DFT results

Formula  System  Functional  Remark  Result
amorphous In-Ga-Zn-O (In:Ga:Zn = 3:2:1)  O atom (of a hydroxyl; neighbours Zn at 2.03 Å (which has 3 O), In at 2.23 Å (6 O); H at 0.985 Å; 0.98 Å from the defect) at interstitial H (charge +1; as a hydroxyl; nearest metals Zn at 2.4 Å, In at 2.6 Å, Zn at 2.8 Å, Ga at 3.2 Å and Ga at 3.4 Å)  LAK ΔSCF on r²SCAN geometries  a learned potential made the glass; without the cell's charged background, about 0.2 eV higher per unit of positive charge  O 1s core-level binding energy shift relative to the O average in the defect-free film 1.05 eV
NH2-functionalized α-cristobalite SiO2(101) (4.9 groups/nm²)  O atom (in CHO; bonded to C, and to Si of the surface) of reacted CO (turned into CH2NO (with NH2 from the slab, on Si)), surface concentration Γ = 0.61 nm⁻²  r²SCAN ΔSCF on r²SCAN+rVV10 geometries  not checked against measurements; one of several forms of this termination; the surface is metastable, as it has a lower form; other products may be lower  O 1s binding energy shift relative to O bonded to C in gas-phase CO -5.23 eV; initial-state component of the O 1s binding energy shift with respect to O bound to C in gaseous CO -2.77 eV; final-state effect on the O 1s core-electron binding energy shift from O bonded to C in gaseous CO -2.46 eV
hafnon (hafnium silicate)  P_Si–P_Si center, charge 0, atom: O with 1 P at 1.55 Å and 2 Hf at 2.22 to 2.34 Å, 1.5 Å from the defect  r²SCAN ΔSCF  such values missed their lab check  ΔBE(O 1s) vs. defect-free bulk 1.20 eV; initial-state contribution to the O 1s core-level shift relative to the perfect crystal 1.05 eV; final-state contribution to the O 1s core-level shift relative to the perfect crystal 0.15 eV
amorphous In-Ga-Zn-O (In:Ga:Zn = 4:1:1)  O atom (neighbours In at 2.10 Å (which has 6 O), In at 2.13 Å (6 O), In at 2.18 Å (5 O), In at 2.39 Å (4 O); 3.07 Å from the defect) at an O vacancy (charge 0; the missing O was bonded to 4 In; nearest metals In at 1.9 Å, In at 2.2 Å, In at 2.3 Å, In at 2.7 Å and In at 3.9 Å)  r²SCAN ΔSCF  not checked against measurements; a learned potential made the glass  O 1s core-level binding energy shift relative to the O average in the defect-free film -0.47 eV